formula, space group, case, method, remark, result, experiment
Na2Te, Pnma, "(010) surface, 7.2 Å film", PBE0@PBE, -, theoretical bandgap 3.03 eV, -
HfSeS, P-3m1, "As substituting for Se (site 1 of 2), 1 in 16", PBE+D3(BJ), -, ΔE_sub 1.97 eV, -
ScAsSe2Te, R3m, -, PBE+D3(BJ), doubtful: the gap is so narrow that the bands may be inverted, electron effective mass 0.58 m_0, -
Hf₂Ge, I4/mcm, "neutral Hf-site vacancy, under -2% of biaxial strain in the (001) plane, 24-atom cell", DFT-PBE, -, mean outward NN displacement Δr around the defect -0.011 Å; maximum host-atom displacement Δr_max 0.235 Å, -
NiZnGa₄, C2/m, "(100) face, 13.3 Å film", DFT (LDA), doubtful: it includes the strain energy of another functional's geometry, surface formation energy 1.01 J m-2, -
ordered Mg₀.₅Zn₀.₅O, P3m1, -, DFT-HSE06, -, theoretical largest gap near E_F 3.508 eV; theoretical HOMO-LUMO gap 3.508 eV, Mg0.5Zn0.5O (alloy): band gap = 4.5 eV (film)
ordered Zr₀.₇₅Ti₀.₂₅C, Pm3̄m, "neutral Ti-on-Zr antisite defect, 32-atom cell, from the pure elements", r2SCAN+rVV10, doubtful: it includes the strain energy of another functional's geometry, E_form 0.38 eV, -
Nb₂Se₈I, I422, -, DFT-PBEsol, -, crystallographic density D_x 5.529 g/cm3; avg. NN distance r_NN 2.517 Å; a-axis length 9.432 Å; unit-cell edge length c 12.76 Å; average bond length from Nb to its 8 closest atoms 2.648 Å, "a = 9.515, c = 12.8 Å ((TaSe4)2I type, single crystal, X-ray diffraction)"
ordered Ge₀.₃₇₅Si₀.₆₂₅, Cm, "neutral Ge-on-Si antisite defect (site 2 of 5), 32-atom cell, Si-rich", PET-OMAD-S (machine-learned potential), -, E_form -0.02 eV, -
TaNbC, P3m1, -, PET-OMAD-S (machine-learned potential), -, second-order elastic constant C44 67.66 GPa, -
TiSi₃O₈, P3m1, -, MACE-MPA-0 (machine-learned potential), -, formation energy -2.98 eV/atom, -
HfZrO4, Cmmm, "(100) surface, 3.5 Å film", rev-vdW-DF2, -, surface formation energy 2.25 J m-2, -